First-principles data

Sn_n cluster (n = 5) adsorbed on a 1T-phase SnS<sub>2</sub> monolayer, without surface reaction
functional: rev-vdW-DF2
remark: the same calculation in r2SCAN+rVV10 missed its lab check
energy of the non-flat (heaped or upright) geometry referenced to the flat-lying geometry: 0.28 eV

amorphous As<sub>2</sub>Se<sub>3</sub> network, one CH4 molecule, single-cell bottleneck, center-to-nearest-atom distance 1.76 Å in the pristine glass, closest approach 2.49 Å between H and As
functional: rev-vdW-DF2 on r2SCAN+rVV10 geometries
remark: not checked against measurements; a learned potential made the glass; one of the path's saddles is unconfirmed, so the barrier may be too low; a lower path may be missing
percolation barrier for permeation through the glass, measured from the free gas: 0.89 eV
diffusion barrier (highest point on the lowest-barrier path through the glass, relative to the lowest-energy site): 0.91 eV

wurtzite AlN alloyed with Sr and Si at 8.33% and 8.33% of the cation sites, respectively, no applied stress, one quasirandom Al<sub>40</sub>Sr<sub>4</sub>Si<sub>4</sub>N<sub>48</sub> supercell, single-domain homogeneous reversal by way of the h-BN-type structure
functional: r2SCAN+rVV10
transition-state cell volume normalised by the number of cation sites: 20.81 Å^3
c/a ratio at the transition state: 1.266
calculated electronic band gap (at the transition state): 3.12 eV

a 2-atom Mn cluster on Al(111), lowest form found, unreacted with the surface
functional: RPBE
remark: the same calculation in r2SCAN+rVV10 missed its lab check; rests on an intact structure that is metastable against reacting with the surface; its magnetic state differs between methods
−E<sub>form</sub> per atom of the adsorbed cluster, relative to isolated adatoms (positive = stable): 0.26 eV
single-atom removal energy, referenced to an isolated adatom on the surface: 0.52 eV
E<sub>b</sub> = (E<sub>slab</sub> + n E<sub>atom</sub> − E<sub>cluster</sub>/slab)/n: 2.11 eV